CdTe (space group F-43m) (in shear on (110) along [1-10], other stresses relaxed) was studied in DFT-r2SCAN (remark: past the first instability in r2SCAN), where its length of the most stretched Cd–Te bond at 49% shear strain equals 2.893 Å, its length of the most stretched Cd–Te bond at 52.5% shear strain equals 2.908 Å, its length of the most stretched Cd–Te bond at 56% shear strain equals 2.926 Å, its length of the most stretched Cd–Te bond at 59.5% shear strain equals 2.948 Å, its length of the most stretched Cd–Te bond at 61.3% shear strain equals 2.959 Å and its length of the most stretched Cd–Te bond at 63% shear strain equals 2.971 Å.